At the HSE level, Li2AuSb (P63/mmc) shows a calculated E_gap of 0.00 eV.

According to GW (G0W0 from r2SCAN), AsGa3S3 (Pmn21, orthorhombic) (start: r²SCAN) has a calculated E_gap of 2.28 eV.

At the r2SCAN with spin-orbit coupling level, IrSbTh (F-43m, cubic) shows a spin splitting at the bottom of the conduction band with the r2SCAN meta-GGA of 0.000 meV, a r²SCAN spin-splitting energy ΔE at the VBM of 14 meV, a r2SCAN Rashba coefficient α_R at the CBM of 0.00 eV Å and a valley splitting at the valence band maximum (r2SCAN) of 0.000 meV.

According to r²SCAN, cubic F6MgZr (remark: without LO-TO splitting) has a highest phonon wavenumber at q = 0 (without LO–TO splitting) of 656 cm^-1.

According to r2SCAN+rVV10, Ba2CaBr3Cl3 (P-62m) has a total (electronic + ionic) dielectric constant of 10.8.

At the r²SCAN level, Bi2IrZr6 (P-62m, hexagonal) shows a formation energy from the elements of -0.58 eV/atom.

At the r²SCAN level, MgBeSi (P-6m2) shows a ρ(300 K) of 12.5 μΩ-cm.

At the r²SCAN level, Cl2HLi (Pmn21, orthorhombic) shows a magnetization M of 0.00 μB per atom.